crystal, case, method, remark, result
pristine TiN (100) facet, "surface Ti atom (bonded to 5 N, and to N of the adsorbate; 0.1 Å below the adsorbate-free surface's top heavy atom) beside intact adsorbed HNEtMe, surface concentration Γ = 0.86 nm⁻²", RPBE ΔSCF on r2SCAN+rVV10 geometries, "its lab check passed, but had no case like this", Ti 2p3/2 relative binding energy (substrate line set to zero) 0.13 eV
SiGe (space group F-43m) doped with V to 1.5×10²¹ cm⁻³ (6.25% substitution of Si), "periodically doped ordered alloy, neutral impurities, r2SCAN cell parameters from before doping, excluding SOC", LAK on r2SCAN geometries, not checked against measurements; one dopant per cell can't show mixed charge states, number of mobile holes per impurity atom 1